First-principles data

orthorhombic molybdenum carbide (Mo<sub>2</sub>C) (space group Pbcn), point defect Na<sub>Mo</sub> by r2SCAN meta-GGA (remark: not checked against measurements) → Na impurity formation energy, referenced to bulk Na and bulk Mo 2.38 eV
MoC (space group P-6m2), F trapped at a vacancy of Mo, F next to 5 Mo and 4 C, host C displaced off the lattice sites, including the vacancy's formation, F taken from F2 gas, removed Mo referred to the pure element by r2SCAN meta-GGA (remark: not checked against measurements) → solution energy without ZPE correction 4.02 eV, dissolution energy including zero-point vibrational energy 4.05 eV
tetragonal Nb-Al compound NbAl<sub>3</sub> (space group I4/mmm), point defect Sn<sub>Nb</sub>, chemical potentials bounded by the elemental phases or spontaneous vacancy formation, competing compounds not considered by optB86b-vdW on r2SCAN geometries (remark: not checked against measurements) → heat of solution of bulk tin at the Nb-rich limit 4.46 eV, heat of solution of bulk tin at the Al-rich limit 2.78 eV
orthorhombic titanium silicide (TiSi<sub>2</sub>) (space group Cmcm), P at a vacancy trap on the Ti sublattice, P coordinated by 8 Si, vacancy formation energy included, P from PH<sub>3</sub> releasing H<sub>2</sub>, removed Ti referenced to elemental Ti by r2SCAN+rVV10 on rescaled r2SCAN geometries (remark: not checked against measurements) → solution energy without ZPE correction 4.44 eV, solution energy E<sub>sol</sub> with r²SCAN ZPE 4.25 eV
cubic zirconium carbide (ZrC) (space group Fm-3m), point defect Ni<sub>Zr</sub>, chemical potentials bounded by the elemental phases or spontaneous vacancy formation, competing compounds not considered by r2SCAN meta-GGA (remark: not checked against measurements) → heat of solution of bulk nickel at the Zr-rich limit 5.23 eV, heat of solution of bulk nickel at the C-rich limit 4.09 eV
Ru atom inserted into amorphous CaMgSi<sub>2</sub>O<sub>6</sub>, total charge +3, E<sub>F</sub> halfway between the band edges, sample mean over cells with the metal at each cell's lowest-energy site by HSE06 on r2SCAN geometries (remark: not checked against measurements; a learned potential made the glass) → solution energy with a gas-phase Ru atom as reference -2.37 eV
orthorhombic zirconium silicide (ZrSi<sub>2</sub>) (space group Cmcm), point defect Mo<sub>Zr</sub>, chemical potentials bounded by the elemental phases or spontaneous vacancy formation, competing compounds not considered by PBEsol on r2SCAN geometries (remark: not checked against measurements) → heat of solution of bulk molybdenum at the Zr-rich limit 2.18 eV, heat of solution of bulk molybdenum at the Si-rich limit -0.10 eV
hexagonal titanium boride (TiB<sub>2</sub>) (space group P6/mmm), N at a vacancy trap on the Ti sublattice, Ti vacancy creation plus N insertion beside 2 B, chemical potentials set by N<sub>2</sub> gas and pure titanium by RPBE on rescaled r2SCAN geometries (remark: not checked against measurements) → solution energy without ZPE correction 7.91 eV, solution energy E<sub>sol</sub> with r²SCAN ZPE 7.93 eV
B atom inserted into amorphous W<sub>4</sub>N, largest interstitial voids as initial sites, relaxed, arithmetic mean over sites by r2SCAN meta-GGA (remark: not checked against measurements; a learned potential made the glass) → insertion energy relative to bulk B -0.01 eV
cubic Nb (space group Im-3m), point defect Li<sub>Nb</sub> by PBEsol on r2SCAN geometries (remark: not checked against measurements) → heat of solution of Li from bulk lithium 1.38 eV
hexagonal niobium silicide (NbSi<sub>2</sub>) (space group P6<sub>2</sub>22), point defect Ir<sub>Si</sub> by r2SCAN meta-GGA (remark: not checked against measurements) → Ir impurity formation energy, referenced to bulk Ir and bulk Si 1.37 eV
hexagonal tantalum aluminum carbide (Ta<sub>2</sub>AlC) (space group P6<sub>3</sub>/mmc), point defect Si<sub>Al</sub> by PBEsol on r2SCAN geometries (remark: not checked against measurements) → Si impurity formation energy, referenced to bulk Si and bulk Al 0.04 eV